An In atom (neighbours O at 2.09, 2.12, 2.19, 2.21 and 2.21 Å; nearest metal Ga at 3.03 Å; 4.35 Å from the defect) at an O vacancy (charge +1; the missing O was bonded to 2 Ga and 1 Zn; nearest metals Ga at 1.8 Å, Ga at 1.9 Å, Zn at 2.2 Å, Zn at 3.6 Å and Zn at 3.7 Å) in In-Ga-Zn oxide (amorphous, 1:4:1 metal atomic ratio) was studied in r²SCAN (remark: not checked against measurements; a learned potential made the glass; this method's Ga and In couplings were 30 to 70% too small in two measured radicals; the isotropic part lacks core polarization; this form is never the stable one in HSE06), where its isotropic ¹¹⁵In HFCC equals 104 MHz, its smallest-magnitude principal value of the ¹¹⁵In hyperfine tensor equals 103 MHz, its second-strongest principal hyperfine coupling to the indium-115 nucleus equals 103 MHz and its ¹¹⁵In hyperfine coupling tensor principal component (largest in magnitude) equals 107 MHz. Within PBE0-D3(BJ) on r²SCAN+rVV10 geometries, the reaction Si-H + CH3OH → Si-OCH3 + H2 of one molecule with one Si-H bond in hydrogenated amorphous silicon carbon nitride (SiCN:H) with 39 at.% H (model composition Si36N22C28H54) (at one 1.5 Å bond picked for a low transition state, with the attacked Si bonded to 2 H, 1 N and 1 C, and the leaving H to 1 Si) (remark: the same calculation in r2SCAN+rVV10 missed its lab check on reaction energies; the glass is a bond-switching model) is found to have a ΔE_rxn (vs. free molecule + empty glass, by-product removed to the gas phase, negative = favourable) of -0.98 eV. Within RPBE//rev-vdW-DF2, the reaction SiClI2* → SiI2* + Cl* on Si-terminated IrSi(011) (axes b < a < c) (remark: the saddle has no imaginary mode on a rigid slab) is found to have an activation energy from the adsorbed reactant of 0.20 eV. the HCP Ti(0001)–FCC Al(111) contact (listed from the bottom up, strained by up to 2%, close-packed rows parallel) was studied in r²SCAN (remark: this method missed its lab check; an idealized interface), where its work of adhesion between the lower Ti and the upper Al equals 3.66 J/m^2. The reaction Si-O + HBr → Si-Br + H-O of one molecule with one Si-O bond in organosilicate glass (SiCOH) with two methyl groups to three Si (modelled as Si27C18O45H54) (at one 1.65 Å bond picked for a low transition state, with the attacked Si bonded to 3 O and 1 C, and the leaving O to 2 Si at an angle of 127° to the bond) was studied in r²SCAN+rVV10 (remark: this method missed its lab check on reaction energies; the glass is a bond-switching model), where its change in Gibbs free energy on reaction at 1 bar per gaseous species and 25 °C equals 0.64 eV, its change in Gibbs free energy on reaction at 1 bar per gaseous species and 400 °C equals 1.19 eV and its change in Gibbs free energy on reaction at 1 bar per gaseous species and 900 °C equals 1.87 eV. Within scalar-relativistic Hartree-Fock, an isolated neutral B–Fe atom pair (lowest electronic state found, relative to the separate atoms) (remark: not checked against measurements) is found to have a V(r = 0.35 Å) of 761.0 eV, a V(r = 0.4 Å) of 544.1 eV, a V(r = 0.45 Å) of 400.3 eV, a V(r = 0.5 Å) of 297.8 eV, a V(r = 0.6 Å) of 164.8 eV and a V(r = 0.7 Å) of 93.09 eV. A Sn substitutional on C in beta-SiC was studied in r²SCAN (remark: this charge state isn't settled), where its nearest-neighbour Sn–Si distance, charge state +3 equals 2.37 Å, its Sn displacement from the ideal lattice site, charge state +3 equals 0.01 Å, its nearest-neighbour Sn–Si distance, charge state +2 equals 2.32 Å and its Sn displacement from the ideal lattice site, charge state +2 equals 0.03 Å. Li1 Pt2 (Fd-3m) (r2SCAN structure) was studied in HSE06 + Boltzmann transport with a constant relaxation time (remark: the same calculation in r2SCAN missed its lab check on Hall coefficients for a constant mean free path), where its weak-field ordinary Hall coefficient at 295 K equals 1.79 ×10⁻¹⁰ m³/C. gaseous BiMe2 (name: dimethylbismuth) was studied in ωB97X-D3(BJ), where its charge on the Bi atom from Hirshfeld population analysis (HPA) equals 0.24 e, its Hirshfeld fragment charge per coordinated methyl group equals -0.12 e, its Bi Hirshfeld spin population equals 0.91 and its Hirshfeld spin population ρ_spin of each coordinated methyl group equals 0.05. Within r²SCAN, Ge in an interstitial position in Co1 Si2 (Fm-3m) (remark: not checked against measurements) is found to have a relative formation energy of Ge (most stable site = 0) under extreme Co-rich conditions, at which a native defect forms at no energy cost of 3.50 eV, a relative formation energy of Ge (most stable site = 0) under extreme Si-rich conditions, at which a native defect forms at no energy cost of 3.24 eV and a formation energy above that of the most favorable Ge site, for chemical potentials at the middle of their allowed range of 3.26 eV. The initial uptake of bis(tert-butylimido)bis(dimethylamido)molybdenum after the inhibitor acetylacetone (enol) (100 Pa; a full layer wherever it stays) on pristine Mo(110) compared with an amorphous Si3N4 surface carrying 4.3 NH2 and 4.3 NH groups per nm² (precursor at 10 Pa) was studied in transition-state theory on rev-vdW-DF2//r²SCAN+rVV10 (no better than guessing on published processes) (remark: this method missed its lab check on sticking probabilities; first steps on ideal surfaces, not a film's selectivity; one patch of a glass that a learned potential made; the slab has a lower form; this approach missed its lab check on selectivity; uptake on Mo(110) may be too low), where its log10 of the Mo(110)/Si3N4 uptake rate ratio at 150 °C equals -50.7, its log10 of the Mo(110)/Si3N4 uptake rate ratio at 250 °C equals -41.3 and its log10 of the Mo(110)/Si3N4 uptake rate ratio at 350 °C equals -34.8. P on Al's site in wurtzite AlN (P63mc) (neutral) was studied in HSE06, where its d(P–N) for the 3 closest N atoms equals 1.77 Å, its stretching force constant between phosphorus and each of its 3 nearest nitrogen atoms equals 10.8 eV/Å², its 4th shortest P–N interatomic distance equals 2.79 Å and its P–N stretching force constant for the 4th nearest N atom equals 1.1 eV/Å². the 180° domain wall on (010) in polar orthorhombic (Pca21) HfO2 (with the tetragonal pattern kept and the polar layers in register, at +1% biaxial strain across the polar axis) was studied in HSE06 on r²SCAN+rVV10 geometries (remark: not checked against measurements), where its calculated bandgap (of a single domain, on the supercell's k-mesh) equals 6.10 eV, its calculated bandgap (with the walls, on the supercell's k-mesh) equals 5.92 eV, its ΔE_v (relative to single domain) equals 0.21 eV and its conduction-band edge shift relative to a single domain equals 0.03 eV. Within r²SCAN, InGaZnO4 (R3m) with Ti on 6.25% of the Zn sites (7.7×10²⁰ cm⁻³) (crystal with Ga and Zn in separate layers, periodic array of neutral dopants, at the undoped r2SCAN lattice, no spin-orbit coupling) (remark: not checked against measurements) is found to have a host-core-aligned shift of the valence band maximum (VBM) with doping of -0.071 eV, a band-unfolding weight of the VBM state of 78 %, a Ti character of the VBM of 0.2 %, a doping-induced conduction band edge shift (aligned at the host cores) of -0.023 eV, an unfolded weight at the conduction band edge E_c of 99 % and a Ti character of the CBM of 0.3 %. An In atom (bonded to 6 O at 2.07 to 2.46 Å) in non-crystalline In-Zn oxide of metal composition In:Zn = 1:2 (defect-free, quenched sample 2) was studied in HSE06 on r²SCAN geometries (remark: such values missed their lab check, which had only other elements; a learned potential made the glass), where its ¹¹⁵In NQCC (C_Q) equals -229 MHz. Within PBE0-D3(BJ)/SMD//B3LYP-D4, the wet-etch step in which aqueous HF2⁻ breaks the Si-H bond of the silicon model cluster SiH(SiH3)2-H (6 further explicit waters, etchant at 1 mol/L, associative path) (remark: this method missed its lab check) is found to have a ΔG of the reactant complex vs. separated reactants (25 °C) of 32.2 kJ/mol, a Gibbs free energy of the first transition state (Si-F bond formation) relative to the separated reactants at 25 °C of 82.2 kJ/mol, a Gibbs free energy of the intermediate (adduct) relative to the separated reactants at 25 °C of 68.0 kJ/mol, a Gibbs free energy of TS2 (Si–H bond cleavage with H transfer) relative to the separated reactants at 25 °C of 83.0 kJ/mol and a Gibbs free energy of the product complex relative to the separated reactants at 25 °C of -15.8 kJ/mol. polar Pca2₁ HfO2 containing Nd on 6.25% of cation sites together with compensating O-site vacancies on 1.56% of O sites ((111) film at 0% biaxial strain, one quasi-random Hf30Nd2O63 cell) was studied in r²SCAN (remark: not checked against measurements), where its cell parameter a equals 5.270 Å, its b equals 5.057 Å and its unit-cell edge c equals 5.104 Å. Within HSE06-D3(BJ)//r²SCAN+rVV10, the reaction Zr(dmae)2* + 2 F* → Zr vacancy + ZrF2(dmae)2(g) (dmae = 2-dimethylaminoethoxide) at a top Zr atom (originally bonded to 6 F) on β-ZrF4(100) (1.54 nm² cell) (remark: not checked against measurements; a state may be metastable) is found to have a desorption energy of the etching product of 3.80 eV. Within r²SCAN+rVV10, the etch step H(g) → H (on its neighbour Si), with the surface's Ge-Si parted (the first reaction of H• near the Ge-Si back bond of (*Si)2GeH2; once the site has reacted with 1 H2) on Si0.5Ge0.5(100)-(2×1) with one H per dimer atom (at a site where one Si atom starts bonded to Si at 2.36, Ge at 2.38, Ge at 2.39, Ge at 2.40 Å, 1.22 nm² cell) (remark: one random arrangement of the alloy) is found to have a ZPE(product) − ZPE(separated reactants) of 0.19 eV. Within PBE0-D3(BJ)//ωB97X-D3(BJ), the gas-phase dissociative electron attachment e⁻ + MoCl3(NEtMe) → MoCl2(NEtMe) + Cl⁻ (remark: not checked against measurements) is found to have a reaction threshold energy from thermochemistry at 0 K of -0.08 eV. The reaction O-H* + RuO4 → O-RuO3(OH)* on amorphous Si2N2O surface terminated with 1.7 NH2, 3.4 OH and 3.4 NH groups per nm² (1.18 nm² cell, gas at 10 Pa) was studied in transition-state theory on optB88-vdW//r²SCAN+rVV10 (remark: r2SCAN+rVV10 missed its lab check on sticking probabilities; an electron probably moves on adsorption; its edge-sharing tetrahedra may be unusually reactive; one patch of a glass that a learned potential made; the slab has a lower form), where its Arrhenius activation energy of the reaction from the adsorbed state at 250 °C equals 0.91 eV, its log10 of the rate constant from the adsorbed state in s⁻¹ at 250 °C equals 3.0 and its log₁₀ of the forward reaction rate per surface site (s⁻¹) at 250 °C, back reaction ignored equals -3.6. Within r²SCAN on r²SCAN+rVV10 geometries, intact adsorbed MeCHO on bare W(110) (coverage 0.88 per nm²) is found to have a Φ_(surface+adsorbate) of 4.49 eV. The complex formed by H in an interstitial position and a P substitutional on N in wurtzite GaN (charge +1, Cs symmetry, local vibrational mode: the 3rd highest of 6 found about its light atoms) was studied in RPBE at r²SCAN's lattice (remark: the structure may be metastable in r2SCAN; may lie within the host's longitudinal optical band), where its harmonic vibrational frequency equals 738 cm-1. The etch step (*N)2(*NH)Si(OCH3) + HF(g) → (*N)2SiF(OCH3)···*NH2 (HF adding across the Si-N back bond (to *NH)) on β-Si3N4(0001) with 6.0 NH2 and 6.0 NH per nm² (1.50 nm² cell) was studied in transition-state theory on RPBE//r²SCAN+rVV10 (remark: r2SCAN+rVV10 missed its lab check on barriers), where its base-10 logarithm of the reaction rate in s⁻¹ per unoccupied site, starting from the gaseous reactant at 1 Torr and 250 °C equals -9.4, its base-10 logarithm of the reaction rate in s⁻¹ per unoccupied site, starting from the gaseous reactant at 1 Torr and 600 °C equals -4.7, its decadic logarithm of the barrier-crossing rate constant in s⁻¹ from the adsorbed state at 25 °C equals -15.1, its decadic logarithm of the barrier-crossing rate constant in s⁻¹ from the adsorbed state at 250 °C equals -3.3 and its decadic logarithm of the barrier-crossing rate constant in s⁻¹ from the adsorbed state at 600 °C equals 3.0.